Computed values

compound & symmetry & system & theory & result \\
\hline
Ga$_6$Pd$_2$Ni$_2$Ca & Amm2 & - & BLYP & density of states within about 0.4 eV of the Fermi level 0.376 states/eV per atom \\
NiPtFe$_3$V & Pmm2 & external pressure of 2.5 GPa & PBEsol+DMFT & largest lasting moment of a d shell in the paramagnet 1.925 μB; largest instantaneous moment of a d shell 2.438 μB \\
FeB$_2$ & P6/mmm & - & SevenNet-0 (machine-learned potential) & elastic constant C44 27.05 GPa; Poisson's ratio (Hill average) 0.474; longitudinal speed of sound in a polycrystal 6.636 km/s; transverse speed of sound in a polycrystal 1.478 km/s; elastic Debye temperature 260.6 K \\
In2PAs & Pm & +0.8% biaxial strain in the (001) plane & DFT (r2SCAN) & energy relative to the unstrained cell 1.433 meV/atom; mean in-plane stress, positive in tension 1.051 GPa \\